{"compound": "HgTe", "space_group": "P3221", "system": "-0.5% biaxial strain in the (0001) plane", "method": "SevenNet-0 (machine-learned potential)", "E_strain [meV atom⁻¹]": 0.127, "⟨σ∥⟩ (tension positive) [GPa]": -0.123}
{"compound": "monoclinic Ta5HfC3Si3", "space_group": "Cm, monoclinic", "system": "biaxial ε∥ = -3%, (001) plane", "method": "PET-MAD-S 1.6 (machine-learned potential)", "E_strain [meV atom⁻¹]": 32.02, "⟨σ∥⟩ (tension positive) [GPa]": -12.51}